Calculated properties

crystal & method & remark & result \\
\hline
Cl at an interstitial site in amorphous In-Zn oxide (In:Zn = 5:1 at. ratio) & HSE & a learned potential made the glass; not checked against measurements; a lower hop is often missed; one hop doesn't show how mobile it is & standard deviation over sites of the lowest single-hop barrier (charge -1, Cl moves to another place) 0.75 eV \\
H at an interstitial site in amorphous In-Sc oxide (In:Sc = 5:1 at. ratio) & r²SCAN & a learned potential made the glass; not checked against measurements & standard deviation over sites of the lowest single-hop barrier (charge +1, the proton moves to another O) 0.26 eV \\
interstitial Cl in amorphous Ga-Zn oxide (Ga:Zn = 1:1) & DD-PBE0 & a learned potential made the glass; not checked against measurements; a lower hop is often missed; one hop doesn't show how mobile it is & standard deviation over sites of the lowest single-hop barrier (charge -1, Cl moves to another place) 0.68 eV \\
oxygen interstitial defect in amorphous In-Ga-Zn oxide of metal composition In:Ga:Zn = 1:4:1 & HISS & a learned potential made the glass; not checked against measurements; it may sooner change its charge at some sites; a lower hop is often missed & standard deviation over sites of the lowest single-hop barrier (charge -2, the spare oxide ion moves on) 0.40 eV \\